## RbK2NaI4 in P2/m
PBEsol results
volume per atom: 42.0 Å3/atom

## strontium palladium ruthenium germanide SrPdRuGe2 in I-4m2
HISS results
mean density of states in a window of roughly ±0.2 eV centred on E_F: 0.213 states/eV per atom

## intermetallic Y3LuCo4 in Cm, P = 2.5 GPa
PBEsol results
volume per atom: 18.3 Å3/atom

## β-BaF6Zr, biaxial ε_∥ = +3%, (001) plane
HSE06 results
remark: without LO-TO splitting
highest phonon wavenumber at q = 0 (without LO–TO splitting): 553 cm⁻¹

## C5Nb2Si2Zr in R3m
PET-OMat-S (machine-learned potential) results
remark: doubtful: the cell is unstable against strain in DFT
K_0: 173 GPa

## CrB-type CaSi, ε_[100] = -2%, uniaxial
TPSS results
calculated band-gap energy: 0.00 eV

## Mo4SeTe7 in Cm
rVV10 results
remark: doubtful
electron effective mass: 0.63 m_0

## AsCa3F3 in P2_1/m
LDA results
remark: doubtful
harmonic average of the effective mass of holes over crystal directions: 0.591 m_0